First-principles data

[r2SCAN] Bi₃ScO₇ in C222₁, #20: EFG V_zz (Sc) = 3.09 ×10²¹ V/m², asymmetry parameter η of the Sc EFG tensor = 0.81, modulus of the scandium nuclear quadrupole coupling e²Qq/h = 16.4 MHz, highest ν_NQR(Sc) = 3.27 MHz
[r2SCAN] YNiGe₂ in Cmcm, #63: EFG V_zz (Y) = 2.77 ×10²¹ V/m², asymmetry parameter η of the Y EFG tensor = 0.30, EFG V_zz (Ni) = -1.11 ×10²¹ V/m², asymmetry parameter η of the Ni EFG tensor = 0.30, modulus of the nickel nuclear quadrupole coupling e²Qq/h = 4.34 MHz, highest ν_NQR(Ni) = 2.20 MHz
[r2SCAN] SrCa2MoN4 in Pbca: EFG V_zz (Sr) = -5.35 ×10²¹ V/m², asymmetry parameter η of the Sr EFG tensor = 0.67, modulus of the strontium nuclear quadrupole coupling e²Qq/h = 39.4 MHz, highest ν_NQR(Sr) = 6.33 MHz, EFG V_zz (Mo) = 2.15 ×10²¹ V/m², asymmetry parameter η of the Mo EFG tensor = 1
[r2SCAN+U] RbBa2Ni2F11 in I4/mmm: EFG V_zz (Rb) = -1.66 ×10²¹ V/m², asymmetry parameter η of the Rb EFG tensor = 0.00, modulus of the rubidium nuclear quadrupole coupling e²Qq/h = 5.36 MHz, highest ν_NQR(Rb) = 2.68 MHz, EFG V_zz (Ba) = -3.00 ×10²¹ V/m², asymmetry parameter η of the Ba EFG tensor = 0.00
[r2SCAN] DyRh₄B₄ in P4₂/nmc, #137: EFG V_zz (Rh) = -3.03 ×10²¹ V/m², asymmetry parameter η of the Rh EFG tensor = 0.53, EFG V_zz (B) = -0.42 ×10²¹ V/m², asymmetry parameter η of the B EFG tensor = 0.48, modulus of the boron nuclear quadrupole coupling e²Qq/h = 0.414 MHz, highest ν_NQR(B) = 0.215 MHz
[r2SCAN+rVV10] LiTl₂EuCl₆ in P2₁/c, #14: EFG V_zz (Li) = -0.008 ×10²¹ V/m², asymmetry parameter η of the Li EFG tensor = 0.56, modulus of the lithium nuclear quadrupole coupling e²Qq/h = 0.0081 MHz, highest ν_NQR(Li) = 0.0043 MHz, EFG V_zz (Tl) = -3.81 ×10²¹ V/m², asymmetry parameter η of the Tl EFG tensor = 0.81
[r2SCAN] NiPdPt₂ in R-3m, #166: EFG V_zz (Ni) = -1.31 ×10²¹ V/m², asymmetry parameter η of the Ni EFG tensor = 0.00, modulus of the nickel nuclear quadrupole coupling e²Qq/h = 5.14 MHz, highest ν_NQR(Ni) = 2.57 MHz, EFG V_zz (Pd) = -2.83 ×10²¹ V/m², asymmetry parameter η of the Pd EFG tensor = 0.00
[r2SCAN+rVV10] Cu₃SbTe₄ in I-42m, #121: EFG V_zz (Sb) = -0.32 ×10²¹ V/m², asymmetry parameter η of the Sb EFG tensor = 0.00, modulus of the antimony nuclear quadrupole coupling e²Qq/h = 4.25 MHz, highest ν_NQR(Sb) = 1.28 MHz, EFG V_zz (Te) = 53.6 ×10²¹ V/m², asymmetry parameter η of the Te EFG tensor = 0.09
[r2SCAN] YSc₂GaO in P4/mmm, #123: EFG V_zz (Y) = -2.36 ×10²¹ V/m², asymmetry parameter η of the Y EFG tensor = 0.00, EFG V_zz (Sc) = -3.64 ×10²¹ V/m², asymmetry parameter η of the Sc EFG tensor = 0.06, modulus of the scandium nuclear quadrupole coupling e²Qq/h = 19.3 MHz, highest ν_NQR(Sc) = 4.14 MHz
[r2SCAN] YPdAl₃ in P2₁/m, #11: EFG V_zz (Y) = 5.62 ×10²¹ V/m², asymmetry parameter η of the Y EFG tensor = 0.35, EFG V_zz (Pd) = 4.24 ×10²¹ V/m², asymmetry parameter η of the Pd EFG tensor = 0.24, modulus of the palladium nuclear quadrupole coupling e²Qq/h = 67.6 MHz, highest ν_NQR(Pd) = 20.1 MHz
[r2SCAN] NbSnSb in Fddd, #70: EFG V_zz (Sb) = -15.2 ×10²¹ V/m², asymmetry parameter η of the Sb EFG tensor = 0.71, modulus of the antimony nuclear quadrupole coupling e²Qq/h = 200 MHz, highest ν_NQR(Sb) = 55.4 MHz
[r2SCAN+U+rVV10] Ge3VCl9 in Cc: EFG V_zz (V) = -8.25 ×10²¹ V/m², asymmetry parameter η of the V EFG tensor = 0.34, modulus of the vanadium nuclear quadrupole coupling e²Qq/h = 10.4 MHz, highest ν_NQR(V) = 2.20 MHz
[r2SCAN+rVV10] Th3P4-type U₃Sb₄: EFG V_zz (Sb) = 5.64 ×10²¹ V/m², asymmetry parameter η of the Sb EFG tensor = 0.23, modulus of the antimony nuclear quadrupole coupling e²Qq/h = 74.1 MHz, highest ν_NQR(Sb) = 22.0 MHz
[r2SCAN] ordered Ge₀.₁₂₅Si₀.₈₇₅O₂ in P3₁21, #152: EFG V_zz (Ge) = 1.43 ×10²¹ V/m², asymmetry parameter η of the Ge EFG tensor = 0.66, modulus of the germanium nuclear quadrupole coupling e²Qq/h = 6.76 MHz, highest ν_NQR(Ge) = 1.09 MHz
[r2SCAN] eta-carbide Mo₃Co₃C: EFG V_zz (Mo) = -7.96 ×10²¹ V/m², asymmetry parameter η of the Mo EFG tensor = 0.76, modulus of the molybdenum nuclear quadrupole coupling e²Qq/h = 4.23 MHz, highest ν_NQR(Mo) = 1.17 MHz, EFG V_zz (C) = 0.05 ×10²¹ V/m², asymmetry parameter η of the C EFG tensor = 0.00
[r2SCAN+rVV10] Rb₂Hg₂SnI₄ in I4/mmm, #139: EFG V_zz (I) = 22.5 ×10²¹ V/m², asymmetry parameter η of the I EFG tensor = 0.23, modulus of the iodine nuclear quadrupole coupling e²Qq/h = 375 MHz, highest ν_NQR(I) = 111 MHz
[r2SCAN] Sr₂Ir₄SbAs₃ in P-4m2, #115: EFG V_zz (Sr) = 1.79 ×10²¹ V/m², asymmetry parameter η of the Sr EFG tensor = 0.59, modulus of the strontium nuclear quadrupole coupling e²Qq/h = 13.2 MHz, highest ν_NQR(Sr) = 2.13 MHz, EFG V_zz (Sb) = -17.7 ×10²¹ V/m², asymmetry parameter η of the Sb EFG tensor = 0.00
[r2SCAN+U] RbLi2CeI6 in R3: EFG V_zz (Rb) = 1.71 ×10²¹ V/m², asymmetry parameter η of the Rb EFG tensor = 0.00, modulus of the rubidium nuclear quadrupole coupling e²Qq/h = 5.51 MHz, highest ν_NQR(Rb) = 2.75 MHz
[r2SCAN] Mo₃PdN in Pm-3m, #221: EFG V_zz (Mo) = -11.2 ×10²¹ V/m², asymmetry parameter η of the Mo EFG tensor = 0.00, modulus of the molybdenum nuclear quadrupole coupling e²Qq/h = 5.96 MHz, highest ν_NQR(Mo) = 1.79 MHz, EFG V_zz (Pd) = 0.00 ×10²¹ V/m², EFG V_zz (N) = 0.00 ×10²¹ V/m²
[r2SCAN] Sc₆Pd₅Bi in Immm, #71: EFG V_zz (Bi) = -4.81 ×10²¹ V/m², asymmetry parameter η of the Bi EFG tensor = 0.79, modulus of the bismuth nuclear quadrupole coupling e²Qq/h = 49.0 MHz, highest ν_NQR(Bi) = 7.75 MHz
[r2SCAN] Er₂Rh₃Ge in R-3m, #166: EFG V_zz (Rh) = 9.40 ×10²¹ V/m², asymmetry parameter η of the Rh EFG tensor = 0.80, EFG V_zz (Ge) = -7.66 ×10²¹ V/m², asymmetry parameter η of the Ge EFG tensor = 0.00, modulus of the germanium nuclear quadrupole coupling e²Qq/h = 36.3 MHz, highest ν_NQR(Ge) = 6.05 MHz
[r2SCAN] ThSiSe in I4/mmm, #139: EFG V_zz (Th) = 8.97 ×10²¹ V/m², asymmetry parameter η of the Th EFG tensor = 0.00, modulus of the thorium nuclear quadrupole coupling e²Qq/h = 674 MHz, highest ν_NQR(Th) = 202 MHz, EFG V_zz (Si) = -8.05 ×10²¹ V/m², asymmetry parameter η of the Si EFG tensor = 0.54
[r2SCAN] V2MoCr in P4/mmm: EFG V_zz (V) = -0.09 ×10²¹ V/m², asymmetry parameter η of the V EFG tensor = 0.00, modulus of the vanadium nuclear quadrupole coupling e²Qq/h = 0.111 MHz, highest ν_NQR(V) = 0.024 MHz, EFG V_zz (Mo) = -0.84 ×10²¹ V/m², asymmetry parameter η of the Mo EFG tensor = 0.00
[r2SCAN] YNi₂Si in Pnma, #62: EFG V_zz (Y) = 6.15 ×10²¹ V/m², asymmetry parameter η of the Y EFG tensor = 0.40, EFG V_zz (Ni) = -2.32 ×10²¹ V/m², asymmetry parameter η of the Ni EFG tensor = 0.51, modulus of the nickel nuclear quadrupole coupling e²Qq/h = 9.08 MHz, highest ν_NQR(Ni) = 4.74 MHz
[r2SCAN+rVV10] RbNaTcBr6 in P-31c: EFG V_zz (Rb) = -1.26 ×10²¹ V/m², asymmetry parameter η of the Rb EFG tensor = 0.00, modulus of the rubidium nuclear quadrupole coupling e²Qq/h = 4.06 MHz, highest ν_NQR(Rb) = 2.03 MHz, EFG V_zz (Na) = 0.32 ×10²¹ V/m², asymmetry parameter η of the Na EFG tensor = 0.01
[r2SCAN] Ti₆IrTe₂ in P-62m, #189: EFG V_zz (Te) = -4.05 ×10²¹ V/m², asymmetry parameter η of the Te EFG tensor = 0.00
[r2SCAN] HoPd₂Si₂ in I4/mmm, #139: EFG V_zz (Pd) = 1.13 ×10²¹ V/m², asymmetry parameter η of the Pd EFG tensor = 0.00, modulus of the palladium nuclear quadrupole coupling e²Qq/h = 18.0 MHz, highest ν_NQR(Pd) = 5.41 MHz, EFG V_zz (Si) = 0.50 ×10²¹ V/m², asymmetry parameter η of the Si EFG tensor = 0.00
[r2SCAN] Cs3EuSb2O6 in P-3m1: EFG V_zz (Sb) = -27.6 ×10²¹ V/m², asymmetry parameter η of the Sb EFG tensor = 0.00, modulus of the antimony nuclear quadrupole coupling e²Qq/h = 362 MHz, highest ν_NQR(Sb) = 109 MHz, EFG V_zz (O) = 8.34 ×10²¹ V/m², asymmetry parameter η of the O EFG tensor = 0.06
[r2SCAN] Ba₃YBi₂O₉ in P-3m1, #164: EFG V_zz (Y) = -1.77 ×10²¹ V/m², asymmetry parameter η of the Y EFG tensor = 0.00, EFG V_zz (Bi) = -4.82 ×10²¹ V/m², asymmetry parameter η of the Bi EFG tensor = 0.00, modulus of the bismuth nuclear quadrupole coupling e²Qq/h = 49.2 MHz, highest ν_NQR(Bi) = 8.20 MHz
[r2SCAN] NbNi₃Al₂ in P4/mmm, #123: EFG V_zz (Nb) = -2.32 ×10²¹ V/m², asymmetry parameter η of the Nb EFG tensor = 0.00, modulus of the niobium nuclear quadrupole coupling e²Qq/h = 17.9 MHz, highest ν_NQR(Nb) = 2.99 MHz, EFG V_zz (Al) = 0.14 ×10²¹ V/m², asymmetry parameter η of the Al EFG tensor = 0.00
[r2SCAN] Ru₂Rh₃Pt₄ in C2/m, #12: EFG V_zz (Ru) = -0.82 ×10²¹ V/m², asymmetry parameter η of the Ru EFG tensor = 0.76, modulus of the ruthenium nuclear quadrupole coupling e²Qq/h = 9.11 MHz, highest ν_NQR(Ru) = 2.51 MHz
[r2SCAN+rVV10] C₁₄H₁₈Cl₂N₂Pd in P-1, #2: EFG V_zz (N) = -3.50 ×10²¹ V/m², asymmetry parameter η of the N EFG tensor = 0.41, modulus of the nitrogen nuclear quadrupole coupling e²Qq/h = 1.73 MHz, highest ν_NQR(N) = 1.48 MHz, EFG V_zz (Cl) = 18.5 ×10²¹ V/m², asymmetry parameter η of the Cl EFG tensor = 0.15